First-principles data

Sr8Cr7O28(SeO4) (space group P1), (011) facet, no spin by DFT-r2SCAN => surface energy σ 0.4 J/m²
palladium germanide Pd4Ge (space group P-1) by r2SCAN, harmonic => lowest zone-centre optical mode frequency calculated with r2SCAN (negative if imaginary) 66 1/cm, highest zone-centre mode frequency from r²SCAN, neglecting LO–TO splitting 231 1/cm, min. cell-doubling phonon freq. (r2SCAN, imaginary as negative) 18 1/cm, r²SCAN minimum phonon frequency (negative if imaginary, otherwise set to 0) 0 1/cm, highest r2SCAN phonon frequency 236 1/cm, phonon DOS centroid (r2SCAN) 136 1/cm
O3-NaTiO2 by DFT-r2SCAN => bulk modulus 133 GPa
BaZn2O3 (space group Immm) by r2SCAN+rVV10 => theoretical density 6.65 g/cm3, ΔE vs. competing phases 3 meV atom⁻¹, E_coh per atom 4.43 eV/atom
rubidium silver niobium sulfide Rb2AgNbS4 (space group Fddd), (001) facet by r2SCAN+rVV10 => ionization potential 4.9 eV
strontium gallium oxide Sr3Ga2O6 (space group R-3c) by DFT-r2SCAN (remark: with most of the surface rearranged) => crystal elongation from the Wulff construction 1, flatness of the crystal's equilibrium form 1.21, fractional area of the dominant set of symmetry-equivalent faces on the Wulff polyhedron 63 %, weighted surface energy of the Wulff shape 1.00 J/m², formation energy of a 5 nm nanoparticle -2.505 eV/atom, Wulff shape sphericity Ψ 0.94
Hf3SiO8 (space group I-42m), (100) surface by DFT-r2SCAN => surface energy σ 1.5 J/m²
rubidium calcium bromide Rb2CaBr4 (space group I4/mmm) by r2SCAN+rVV10 => magnetization M 0.0 Bohr magnetons per atom
Ba2CaWO6 (space group Fm-3m) by r2SCAN+U => shear modulus of elasticity 71 GPa, modulus of elasticity 179 GPa
LaPt2Al2 (space group P4/nmm), (201) surface by DFT-PBEsol => workfunction 3.7 eV
ordered Ba0.2Sr0.8O (space group C2/m) by DD-r2SCANH with spin-orbit coupling => calculated band gap 5.6 eV
Cu2MgSiS4 (space group Pmn21) by DFT-HSE06 => minimum anti-site pair energy 0.34 eV
Ni(SCN)2 (space group C2/m), (001) facet by the study of adsorption in HSE06+D4 (starting from r2SCAN+rVV10's structures) => ΔE_ads(CO) at the HSE06-D4 level -0.12 eV
(NH4)2PtCl6 (space group Fm-3m), (553) facet by r2SCAN+rVV10 (remark: perhaps lowered by a distortion) => surface energy σ 0.2 J/m²
hafnium titanium germanide Hf3Ti2Ge3 (space group P63/mcm), (10-10) facet by DFT-PBEsol => workfunction 4.6 eV
Li2NiMnTi2O8 (space group C2/m) by r2SCAN+U => formation energy from the elements -2.5 eV/atom